Calculated properties

Within HSE06, a near-interface Ge vacancy in SiO<sub>2</sub>/Ge(001) (3.4 Å into the Ge from interface 1, at a site bonded to 4 Ge) (remark: one site in one model; this method missed its lab check) is found to have an isotropic 73Ge hyperfine parameter at the most spin-polarized atom in charge state +1 of -140.8 MHz.

Within HSE06, a N_3≡Ge configuration, Ge substituting for the dangling-bond Ga, near the interface of Si<sub>3</sub>N<sub>4</sub> on the polar GaN faces (interface 1 (Si<sub>3</sub>N<sub>4</sub> on Ga-polar GaN(0001)), 0.6 Å into the GaN) (remark: one site in one model; this method missed its lab check) is found to have an isotropic 73Ge hyperfine parameter at the most spin-polarized atom in charge state +1 of -368.0 MHz.

interstitial H near the interface of pseudomorphic Ge on Si(001) (7.3 Å from interface 1 into the Ge, q = +1: bonded to 2 Ge, q = -1: bonded to 1 Ge) was studied in HSE06 (remark: one site in one model; a charge may be bound only by the small cell; this method missed its lab check), where its isotropic 73Ge hyperfine parameter at the most spin-polarized atom in charge state 0 equals -33.8 MHz.

near-interface O vacancy in GeO<sub>2</sub>/Ge(111) (0.6 Å from interface 1 in a-GeO<sub>2</sub>, coordinated by 2 Ge) was studied in HSE06 (remark: one site in one model; this method missed its lab check), where its isotropic 73Ge hyperfine parameter at the most spin-polarized atom in charge state -1 equals -286.8 MHz.